Computed values

Task: estimate the HSE06 on r2SCAN geometries result for a Ga atom (bonded to 4 O; to 5 O without the defect; 2.16 Å from the defect) at an O vacancy (charge 0; the missing O was bonded to 3 Ga; nearest metals Ga at 1.4 Å, Ga at 2.2 Å, Ga at 2.8 Å, Zn at 3.3 Å and Ga at 3.3 Å) in a-GaZnO (Ga:Zn = 2:1) (remark: such values missed their lab check; a learned potential made the glass).
Answer: quadrupole coupling C_Q of ⁷¹Ga 9.6 MHz

Task: estimate the HSE06-D3(BJ) on r2SCAN+rVV10 geometries result for one bromine atom on suspended defect-free monolayer 1H-WS2 (remark: barely checked against measurements).
Answer: binding energy (at its deepest site, against the free atom, positive if bound) 0.71 eV and energy relative to ½ Br2 (at its deepest site) 0.44 eV

Task: estimate the HSE06 on r2SCAN geometries result for an O atom (bonded to 3 In and 1 Ga; 3.09 Å from the defect) at an O vacancy holding one H (charge +1; as H on metal; the missing O was bonded to 4 In; nearest metals In at 2.0 Å, In at 2.2 Å, In at 2.3 Å, In at 2.6 Å and In at 3.6 Å) in amorphous In-Ga oxide (In:Ga = 2:1) (remark: such values missed their lab check; a learned potential made the glass).
Answer: quadrupole coupling C_Q of ¹⁷O 1.64 MHz

Q: What does LC-ωPBE-D3(BJ)/SMD//B3LYP-D4 give for the aqueous cleavage of the Si-N bond of SiF3-NHBH2 (a cluster model of SiBN) by HF with H3O⁺ (3 further explicit waters, etchant at 1 mol/L, its parts already together, associative path) (remark: this method missed its lab check; in ωB97M-V/SMD it lies below a neighboring minimum, so is no barrier from that side)?
A: The Gibbs energy of the third transition state relative to the separated reactants (Si-N breaks, 25 °C) is 17.3 kJ/mol.

Q: What does r2SCAN+rVV10 give for a slab of AlN(0001) passivated with OH on ¾ of its uppermost Al atoms and H2O on the remaining ¼, at an added HF coverage of 6.0 per nm² (1.00 nm² cell) (remark: a rebuilt layer, which a real surface needn't reach; the polar slab has an unscreened field; the starting surface has a lower form)?
A: The number of broken back bonds in the cell is 6.

Task: estimate the PBEsol on r2SCAN geometries result for Ag substituting for C in cubic ZrC (zirconium carbide) [Fm-3m, cubic] (remark: not checked against measurements).
Answer: solution energy (against bulk Ag and diamond) 4.33 eV

Task: estimate the RPBE ΔSCF on r2SCAN+rVV10 geometries result for a C atom (in C2H5; bonded to 2 H and C, and to Al of the surface; one of 2 alike) of the adsorbed product of the step ZnEt* → Zn* + Et* (earlier: ZnEt2 dissociates at its bond to Et) on pristine Al(111) (coverage 0.91 per nm²) (remark: not checked against measurements; the product may have lower forms).
Answer: core-level C 1s binding-energy shift (relative to C bonded to 3 H and C in gaseous ZnEt2, after adding the adsorbate-free surface's work function) -3.07 eV

Q: What does RPBE//rev-vdW-DF2 give for the reaction cyclo[C(CH)CCHCHCH]* → cyclo[CCCHCHCH]* + CH* on Si-terminated ZrSi2(021) (axes c < a < b) (remark: not checked against measurements)?
A: The reaction energy (each species adsorbed separately) is 0.09 eV.

Task: estimate the LAK on r2SCAN geometries result for a Ga atom (bonded to 4 O; 2.58 Å from the defect) at interstitial H (charge +1; as a hydroxyl; nearest metals Zn at 2.4 Å, Ga at 2.6 Å, Zn at 2.6 Å, Zn at 2.7 Å and In at 2.8 Å) in amorphous In-Ga-Zn-O (In:Ga:Zn = 5:1:6) (remark: such values missed their lab check; a learned potential made the glass; the sign means little, as η is near 1).
Answer: quadrupole coupling C_Q of ⁷¹Ga 9.8 MHz

Q: What does r2SCAN on HSE06 geometries give for a C–C defect pair (C_O–C_O) in monoclinic gallium oxide (charge +1, spin 1/2, on the O site with 3 Ga at a mean 1.91 Å and the O site with 3 Ga at a mean 1.91 Å, about Ci symmetry, nucleus: Ga with 3 O at 1.81 to 1.87 Å and 1 C at 1.97 Å, 1.97 Å from the atom with the most spin, mean of 2 alike) (remark: the isotropic part lacks core polarization; in a test radical the isotropic part was over 25% off the all-electron value)?
A: The isotropic ⁶⁹Ga hyperfine coupling a is 706 MHz and the axial ⁶⁹Ga hyperfine coupling b (A∥ = a + 2b) is 35.3 MHz.

Q: What does PBEsol give for the band of the rock of CH3 bonded to Si (mixed with the antisymmetric Si-C stretch of CH3 bonded to Si; the 3rd highest in wavenumber of 3 such; 3 modes per cell) at the reacting site after the step SiMe3(NMe2) → SiMe3* + NMe2* on W(110), with half a layer of O in threefold hollows (2×1) (1.1 nm² cell) (remark: not checked against measurements; the product may have lower forms)?
A: The infrared intensity (per cell, field normal to the surface) is 0.2 km/mol.

Q: What does PBEsol ΔSCF on r2SCAN+rVV10 geometries give for a surface Cu atom (bonded to 8 Cu, and to C of the adsorbate; 0.1 Å above the adsorbate-free surface's top heavy atom) beside intact adsorbed acetylacetone (enol) on pristine Cu(100) (coverage 0.99 per nm²) (remark: its lab check passed, but had no case like this)?
A: The core-level Cu 2p3/2 binding energy (from the Fermi level, calibrated to one measured line) is 932.82 eV and the core-level Cu 2p3/2 binding-energy shift (relative to the substrate's own line) is 0.01 eV.

Task: estimate the RPBE//rev-vdW-DF2 result for Ir(CH2CHCH2)(CH2CHCH) adsorbed on the mixed aluminum/iridium-terminated (110) face of IrAl already covered with 5.9 AlCl species per square nanometer (1.02 nm² cell) (remark: the same calculation in rev-vdW-DF2 missed its lab check on clean surfaces; the layer rearranges into a higher form than its reference, and a lower one may exist; an adsorbed state may be short-lived).
Answer: formation energy (against Ir(s), CH4(g) and H2(g)) 10.65 eV and change in adsorption energy from the clean surface (positive if weaker) 3.80 eV

Q: What does r2SCAN+rVV10 on rev-vdW-DF2 geometries give for an ordered monolayer of the phosphonic acid C4H11O3P (R-PO(OH)2 → RPO3H* + H*, R = butyl, H* on a surface anion) on clean (110) facet of RuO2 (remark: this kind of calculation missed its lab check; r2SCAN+rVV10's magnetism here may be an artefact; at one density or more, not every molecule is bonded to the surface; at one density or more, a proton has passed between the heads, so the equation gives their average form; at one density or more, without spin, though the layer may be magnetic)?
A: The packing density with the lowest energy per molecule (out of 2.55, 3.4 and 5.1) is 2.55 molecules/nm².

Task: estimate the rev-vdW-DF2//r2SCAN+rVV10 result for the etch step *SH + *SH → *S + H2S(g) (H2S forming from SH and a neighbouring SH; once the site has reacted with 2 HCl) on zinc-blende-structure ZnS(110), clean (1.22 nm² cell) (remark: not checked against measurements; a higher saddle may lie on the way; a spin crossing wasn't calculated; other bonds change too; the initial surface may have a lower form; the path doesn't form the gaseous product; the saddle covers only a later part of the step; the saddle covers only part of the step).
Answer: reverse barrier (from the adsorbed products) 0.79 eV

Q: What does r2SCAN give for a Ga atom (bonded to 4 O at 1.81 to 1.91 Å) in a-GaZnO (Ga:Zn = 1:1) (defect-free, quenched sample 7) (remark: such values missed their lab check; a learned potential made the glass)?
A: The quadrupole coupling C_Q of ⁷¹Ga is 15.8 MHz and the field-gradient asymmetry η is 0.84.

Q: What does LDA give for defective SrZrO3 in the perovskite structure with 1 O vacancy and 1 Zr-site Sr per 8 f.u. (lowest arrangement found, stress-free, space group P1, pseudocubic axes a ≤ b ≤ c, single domain at 0 K and fixed strain) (remark: not checked against measurements; the cell is polar, so this may be a frozen ferroelectric's response)?
A: The permittivity between fields of ±1 MV/cm (along b) is 32.5, the polarization induced by 1 MV/cm (along b, in the stiffer sense) is 2.75 μC/cm², the energy density stored at 1 MV/cm (along b, in the stiffer sense) is 1.37 J/cm³, the polarization induced by 1 MV/cm (along b, in the softer sense) is 2.82 μC/cm² and the energy density stored at 1 MV/cm (along b, in the softer sense) is 1.42 J/cm³.

Q: What does ωB97X-D3(BJ) give for the transition state of the gas-phase silylation Rh(Me-amd)(CO)2 + SiH4 → Rh(SiH3)(CO)2 + HMe-amd (singlet path; HMe-amd: N,N'-dimethylacetamidine, Me-amd: N,N'-dimethylacetamidinate)?
A: The magnitude of the imaginary frequency is 777 cm-1, the Rh-H distance (additional bond between the two reactants) is 1.68 Å, the Rh-H Mayer bond order (additional bond between the two reactants) is 0.45 and the total Hirshfeld charge on the first reactant's atoms is 0.09 e.

Task: estimate the rev-vdW-DF2 result for SnSSe (S/Sn/Se, bottom to top) atop monolayer SnSe2, AbC BaC stacking (sites lettered from the bottom, anions in capitals, strained to a common lattice) (remark: not checked against measurements).
Answer: valence band maximum relative to the vacuum above -5.913 eV and conduction band minimum relative to the vacuum above -5.430 eV

Task: estimate the r2SCAN result for a Ga atom (bonded to 4 O; 3.90 Å from the defect) at interstitial H (charge -1; as a hydroxyl; nearest metals Ga at 2.6 Å, Ga at 2.6 Å, In at 2.6 Å, Ga at 2.6 Å and In at 2.7 Å) in amorphous In-Ga-Zn-O (In:Ga:Zn = 3:2:1) (remark: not checked against measurements; a learned potential made the glass; it may ionize in a larger cell; metals trap two of the electrons, and in HSE06 such forms are almost never as stable as charge +1; without the cell's charged background, about 0.2 eV higher per unit of positive charge; with the core hole its sign may differ).
Answer: initial-state Ga 1s binding-energy shift (relative to its element's mean in the defect-free film) 0.20 eV and initial-state Ga 1s binding-energy shift (relative to the same atom without the defect) 0.04 eV

Q: What does LAK on r2SCAN geometries give for an O atom (bonded to 3 Zn; 2.95 Å from the defect) at an O vacancy holding one H (charge +1; as H on metal; the missing O was bonded to 1 Ga and 3 Zn; nearest metals Zn at 1.7 Å, Zn at 2.3 Å, Zn at 2.5 Å, Zn at 2.6 Å and Ga at 3.3 Å) in amorphous Ga-Zn oxide (Ga:Zn = 1:2) (remark: such values missed their lab check; a learned potential made the glass; includes a lasting rearrangement of the glass)?
A: The quadrupole coupling C_Q of ¹⁷O is 4.87 MHz.

Task: estimate the PBEsol result for In-doped Pbcn HfO2 (6.25 cat.% In) with compensating O vacancies on 1.56% of O sites (clamped to the polar phase's (001) plane at 0% biaxial strain, in its own lowest orientation, one quasi-random Hf30In2O63 cell) (remark: not checked against measurements).
Answer: shortest edge of the pseudocubic cell 5.028 Å, middle edge of the pseudocubic cell 5.231 Å and longest edge of the pseudocubic cell 5.592 Å

Q: What does HSE06 give for Cr on La's site in hexagonal La2O3 [P-3m1] (net spin 3 μB at charge 0 and 4 μB at charge -1) (remark: other motions may carry the capture; the carrier changes its orbital on the way; one vibration describes it poorly; the host also self-traps holes; such barriers missed their lab check, and real ones can be far lower)?
A: The Marcus capture barrier (hole capture at charge -1) is 0.17 eV.

Q: What does r2SCAN+rVV10 give for the reaction Co(HCOO)* + HCOOH(g) → Co(HCOO)2* + 0.5 H2(g) at the added Co atom (originally bonded to 3 Co) on Co(0001) with an adatom (1.31 nm² cell) (remark: not checked against measurements; a state may be metastable)?
A: The reaction energy of the ligand's uptake is -1.50 eV.

Q: What does PBEsol give for Pd_4 on θ-TaN(0001) terminated by 1 ML NH at the next N sites (lowest form found, unreacted with the surface) (remark: the same calculation in r2SCAN+rVV10 missed its lab check; rests on an intact structure that is metastable against reacting with the surface; an idealized termination)?
A: The energy to split into adsorbed clusters of 2 and 2 atoms is 2.59 eV.

Q: What does r2SCAN give for Re substituting for Cd in zinc-blende cadmium telluride (net spin 1 μB at charge +2 and 0 μB at charge +1) (remark: from an extrapolated curve; such barriers missed their lab check, and real ones can be far lower)?
A: The classical capture barrier from the configuration-coordinate curves (hole capture at charge +1) is 0.00 eV.

Q: What does r2SCAN+rVV10 on rescaled rev-vdW-DF2 geometries give for a layer of atomically adsorbed H on the TiSi(210) face terminated by both Si and Ti (axes b < c < a, 10.3 H atoms/nm²) (remark: the same calculation in rev-vdW-DF2 missed its lab check on pure metals)?
A: The mean adsorption energy per H atom (H taken from gaseous ½ H2, negative if exothermic) is -0.14 eV.

Task: estimate the PBE0-D3(BJ) on r2SCAN+rVV10 geometries result for one He atom in amorphous In2O3 (at one cell's lowest site, centred 2.18 Å from the nearest atom of the undisturbed glass, closest contact He to O 2.28 Å) (remark: not checked against measurements; a learned potential made the glass).
Answer: solution energy (from the free gas, negative if bound) 0.49 eV

Q: What does HSE06 give for a Be–Ti defect pair (Be_Si–Ti_Si) in 4H-silicon carbide [P63mc, hexagonal] (on the hexagonal site of Si and the quasi-cubic site of Si, net spin 2 μB at charge 0 and 1 μB at charge -1) (remark: the spin is unsure; the carrier changes its orbital on the way; from an extrapolated curve; such barriers missed their lab check, and real ones can be far lower)?
A: The classical capture barrier from the configuration-coordinate curves (electron capture at charge 0) is 1.93 eV and the classical capture barrier from the configuration-coordinate curves (hole capture at charge -1) is 0.01 eV.

Task: estimate the optB88-vdW//rev-vdW-DF2 result for Zr(CH3O)* on Al-terminated D0₂₃ (tI16) ZrAl3(110) (remark: the same calculation in rev-vdW-DF2 missed its lab check).
Answer: formation energy (against Zr(s), CH4(g), H2O(g) and H2(g)) -0.67 eV

Task: estimate the HSE06 result for Mn substituting for B in c-boron arsenide (in its lowest form at each charge) (remark: not checked against measurements).
Answer: relaxation volume (charge 0) 17.0 Å³, slope of the formation energy with tensile biaxial strain in the (001) plane (charge 0, minimum over orientations) -274 meV/%, slope of the formation energy with tensile biaxial strain in the (001) plane (charge 0, maximum over orientations) -215 meV/%, slope of the formation energy with tensile strain under uniaxial stress along [110] (charge 0, minimum over orientations) -156 meV/% and slope of the formation energy with tensile strain under uniaxial stress along [110] (charge 0, maximum over orientations) -69 meV/%

Q: What does HSE06 give for a B–Li defect pair (B_Ga–Li_Ga) in wurtzite gallium nitride (net spin 0 μB at charge 0 and 1 μB at charge -1) (remark: the same atoms are lower as another defect; a lower electronic state was found; from an extrapolated curve; such values missed their lab check)?
A: The relaxation energy (charge -1, from the geometry of charge 0) is 3.54 eV.